With HSE06@PBE, we obtain for hexagonal GeSb4Te7 (P-3m1, No. 164) (remark: doubtful: the step to a band edge, which was taken from another method's bands, may not hold here) a computed electronic band gap of 0.24 eV. In experiments on GeSb4Te7 (amorphous), the optical gap is 0.5 eV (film, optical transmission).
With PBEsol, we obtain for Ti2GeSi3 (P2/c, No. 13) ((001) biaxial strain, ε∥ = +3%, ε⊥ = 0) a computed electronic band gap of 0.00 eV.
With GW (G0W0@PBE), we obtain for Sc3Y2GaN6 (R3, No. 146) a computed electronic band gap of 2.44 eV.
With PBE, we obtain for CaMnSb2 (I4/mmm, No. 139) (remark: not the ground state) a computed electronic band gap of 0.00 eV.